Simulation summary

r2SCAN+rVV10 predicts that the reaction O-BF2* + H2O → O-BF(OH)* + HF (co-reactant's ligand exchange; following O-H* + BF3 → O-BF2* + HF; the grafted B is bonded to one O of the surface) on α-cristobalite SiO2(101) at a hydroxyl coverage of 4.9 nm⁻² (one OH per silanol Si) (1.63 nm² cell) has an E_HOMO (slab, vs. vacuum, before reaction) of -8.43 eV, a lowest unoccupied energy level of the starting slab with respect to vacuum of -1.67 eV and a transition-state shift in the cell's outward dipole with respect to the surface before the reaction step of 0.16 e Å.
r2SCAN+rVV10 predicts that the etch step *AlBr + HBr(g) → *AlBr-Br + H (on 1 Br) (HBr splitting its H-Br bond; once the site has reacted with 1 HBr) on bare amorphous Al2O3 (at a site with one Al that starts bonded to O at 1.71, O at 1.79, O at 1.82 and Br at 2.27 Å, 1.11 nm² cell) (remark: one patch of a glass that a learned potential made) has a HOMO level of the slab before the etch step (E_vac = 0) of -7.17 eV, a pre-reaction lowest unoccupied energy level of the slab with respect to vacuum of -3.13 eV and a difference in outward supercell dipole between the transition state and the starting surface (TS minus surface) of 0.07 e Å.
r2SCAN+rVV10 predicts that the etch step (*N)2(*NH)SiCl + HF(g) + HF(g) → (*N)2SiClF + *NH2 + HF(g) (HF breaking the Si-N back bond (to *NH), with a second HF as the proton's relay) on β-Si3N4(0001) with Cl and NH coverages of 6.0 and 6.0 nm⁻² (1.50 nm² cell) (remark: one edge is a state of the slab's back) has a HOMO level of the slab before the etch step (E_vac = 0) of -6.42 eV and a pre-reaction lowest unoccupied energy level of the slab with respect to vacuum of -1.85 eV.
r2SCAN+rVV10 predicts that the etch step (*Si)(*SiF)SiF2 + H(g) → (*SiF)SiHF2 + *Si• (H• breaking the Si-Si back bond; once the site has reacted with 1 F2) on Si(110) with a single fluorine atom chemisorbed on each first-layer silicon atom (1.25 nm² cell) (remark: its k-points omit Γ, so the gap may be too wide) has a HOMO level of the slab before the etch step (E_vac = 0) of -7.08 eV, a pre-reaction lowest unoccupied energy level of the slab with respect to vacuum of -5.07 eV, an E_HOMO of the reacted slab (E_vac = 0, any gas product removed) of -6.60 eV and a position of the slab's lowest empty electronic level after the step and loss of any gaseous product (vacuum level set to zero) of -5.42 eV.
r2SCAN+rVV10 gives the etch step (*Ge)2(*GeH)Si(OH) + HBr(g) → (*Ge)(*GeH)SiBr(OH) + *GeH (HBr breaking the Si-Ge back bond) on dimer-reconstructed (100) face of Si0.5Ge0.5 with OH bound to each dimer's silicon atom and H to its germanium partner, alternating sides along the row (at the Si that starts bonded to O at 1.66, Ge at 2.39, Ge at 2.39 and Ge at 2.46 Å, whose 2.39 Å bond breaks, 1.22 nm² cell) (remark: its k-points omit Γ, so the gap may be too wide; one random arrangement of the alloy) a HOMO level of the slab before the etch step (E_vac = 0) of -4.73 eV and a pre-reaction lowest unoccupied energy level of the slab with respect to vacuum of -3.24 eV.